formula  theory  remark  result
HfNCl on PtTe2  r2SCAN+rVV10 with HSE06 band edges  -  conduction band offset Ec(HfNCl) − Ec(PtTe2) -0.259 eV
bilayer with ZnPS3 on top of MoSe2  r2SCAN+rVV10 with HSE06 band edges  -  conduction band offset Ec(ZnPS3) − Ec(MoSe2) 0.485 eV
bilayer with ZrSeS on top of MoSeTe  r2SCAN+rVV10 with HSE06 band edges  unreliable, as it has next to no gap  conduction band offset Ec(ZrSeS) − Ec(MoSeTe) -1.32 eV
bilayer with LaOCl on top of SnS  r2SCAN+rVV10 with HSE06 band edges  -  conduction band offset Ec(LaOCl) − Ec(SnS) 0.751 eV